Computed values

formula, space group, case, functional, remark, result
HfZrO4, Pc, "vacancy of Zr next to interstitial H, an ordered alloy, in its lowest form at each charge", DD-r2SCAN, not checked against measurements, "relaxation volume of the defect with charge -1, electron chemical potential at the VBM 4.5 Å3; V_rel (q = -1, EF = CBM) 2.4 Å3; ∂E^f/∂ε_biax, (001) plane, tensile ε > 0, q = -1, EF = VBM 14 meV/%; strain derivative of the defect formation energy under uniaxial tension along [100], charge state -1, Fermi level at the VBM 78 meV/%"
wurtzite ZnO, P63mc, "vacancy of Zn next to interstitial H, in its lowest form at each charge", DD-r2SCAN, not checked against measurements, "relaxation volume of the defect with charge +1, electron chemical potential at the VBM 5.8 Å3; V_rel (q = +1, EF = CBM) 8.2 Å3; ∂E^f/∂ε_biax, (001) plane, tensile ε > 0, q = +1, EF = VBM -96 meV/%; strain derivative of the defect formation energy for uniaxial stress along [100] (tensile strain positive), charge state +1, EF at the VBM, minimum over defect orientations -27 meV/%; maximum strain derivative of the defect formation energy over orientations, uniaxial tension along [100], charge state +1, Fermi level at the VBM -24 meV/%"
c-BAs, -, "point defect H_i, in its lowest form at each charge", DD-r2SCAN, not checked against measurements, "relaxation volume of the defect with charge +1, electron chemical potential at the VBM 8.0 Å3; V_rel (q = +1, EF = CBM) 6.9 Å3; (dE_f/dε_∥)_min over orientations, (001) biaxial strain, tension positive, q = +1, EF = E_VBM -114 meV/%; largest (most positive) strain derivative of the formation energy among defect orientations, (001) biaxial tension, charge state +1, Fermi level at the valence band maximum -109 meV/%; strain derivative of the defect formation energy for uniaxial stress along [110] (tensile strain positive), charge state +1, EF at the VBM, minimum over defect orientations -86 meV/%; maximum strain derivative of the defect formation energy over orientations, uniaxial tension along [110], charge state +1, Fermi level at the VBM -25 meV/%"
rhombohedral AlLaO3, "R-3c, no. 167", "V_O-V_Al pair, in its lowest form at each charge", DFT-HSE06, "rough, as the host's stress is far from linear; not checked against measurements", "relaxation volume of the defect with charge -2, electron chemical potential at the VBM 5.1 Å3; V_rel (q = -2, EF = CBM) 8.0 Å3"
diamond (C), -, "point defect F_C, in its lowest form at each charge", DD-r2SCAN, -, "relaxation volume of the defect with charge +1, electron chemical potential at the VBM 6.2 Å3; V_rel (q = +1, EF = CBM) 7.1 Å3; (dE_f/dε_∥)_min over orientations, (001) biaxial strain, tension positive, q = +1, EF = E_VBM -349 meV/%; largest (most positive) strain derivative of the formation energy among defect orientations, (001) biaxial tension, charge state +1, Fermi level at the valence band maximum -273 meV/%; strain derivative of the defect formation energy for uniaxial stress along [110] (tensile strain positive), charge state +1, EF at the VBM, minimum over defect orientations -187 meV/%; maximum strain derivative of the defect formation energy over orientations, uniaxial tension along [110], charge state +1, Fermi level at the VBM -119 meV/%"
cubic Y2O3, "Ia-3, no. 206", "point defect V_O, in its lowest form at each charge", DFT-r2SCAN, not checked against measurements, "relaxation volume of the defect with charge +1, electron chemical potential at the VBM 0.9 Å3; V_rel (q = +1, EF = CBM) 5.3 Å3"
diamond cubic Si, -, "V_Si-C_Si pair, in its lowest form at each charge", DFT-HSE06, the spin is unsure, "relaxation volume of the defect with charge 0 -29.7 Å3; minimum dE_f/dε over defect orientations for biaxial tensile strain in the (001) plane, charge state 0 178 meV/%; max. slope of formation energy vs. (001) biaxial tensile strain across orientational variants of the defect, charge 0 330 meV/%; rate of change of the formation energy with uniaxial-stress tensile strain along [110], q = 0, lowest value over orientations 24 meV/%; strain derivative of the defect formation energy for uniaxial stress along [110] (tensile strain positive), charge state 0, maximum over defect orientations 284 meV/%"
cubic CoSi2, "Fm-3m, no. 225", point defect Co_Si, DFT-r2SCAN, -, "relaxation volume in a 192-site supercell 0.2 Å3; minimum interatomic distance between the defect atom and Co 2.27 Å; Bader charge on the Co point-defect atom 0.26 e; on-site magnetic moment of the Co point defect, component along the net moment of the supercell 1.69 Bohr magnetons"